Simulation summary

corundum (Al2O3), nearest-neighbor Ge(Al)–Ge(Al) pair, charge +1, spin 1/2, about C3 symmetry, nucleus: Ge with 6 O at 1.87 to 1.94 Å, part of the defect, 2.84 Å from the atom with the most spin by DD-PBE0 on HSE06 geometries (remark: this charge is never the stable one) => quadrupole coupling eQVzz/h of ⁷³Ge -7.38 MHz, net spin on the atom (in its Voronoi cell) -0.002 electrons
α-quartz SiO2 [P3221], Ge on Si's site next to S on O's site, charge -1, spin 1/2, about C1 symmetry, nucleus: Ge with 3 O at 1.81 to 1.84 Å and 1 S at 2.39 Å, part of the defect and with the most spin by PBEsol on HSE06 geometries (remark: a lower, rearranged state exists; the sign means little, as η is near 1) => quadrupole coupling eQVzz/h of ⁷³Ge 31.8 MHz
rutile GeO2 [No. 136], Cu(Ge) center, charge -2, spin 1/2, about C2h symmetry, nucleus: Ge with 6 O at 1.79 to 1.93 Å, 3.44 Å from the atom with the most spin, mean of 4 alike by HSE06 => quadrupole coupling eQVzz/h of ⁷³Ge 39.8 MHz, field-gradient asymmetry η 0.45, net spin on the atom (in its Voronoi cell) 0.000 electrons
periclase (MgO), Ge(Mg) center, charge +1, spin 1/2, about Oh symmetry, nucleus: Ge with 6 O at 2.07 to 2.11 Å, part of the defect and with the most spin by r²SCAN on HSE06 geometries (remark: this charge is never the stable one) => quadrupole coupling eQVzz/h of ⁷³Ge 0.00 MHz, net spin on the atom (in its Voronoi cell) 0.352 electrons
monoclinic O2Zr, nearest-neighbor Ge(Zr)–N(O) pair, charge 0, spin 1/2, on the O site with 3 Zr at a mean 2.09 Å, about C1 symmetry, nucleus: Ge with 5 O at 1.86 to 2.07 Å and 1 N at 1.93 Å, part of the defect, 1.93 Å from the atom with the most spin by HSE06 (remark: this charge is never the stable one) => quadrupole coupling eQVzz/h of ⁷³Ge 15.3 MHz, field-gradient asymmetry η 0.80, net spin on the atom (in its Voronoi cell) -0.006 electrons, net s spin on the atom (in its PAW sphere) -0.007 electrons, net p spin on the atom (in its PAW sphere) -0.009 electrons, net d spin on the atom (in its PAW sphere) 0.002 electrons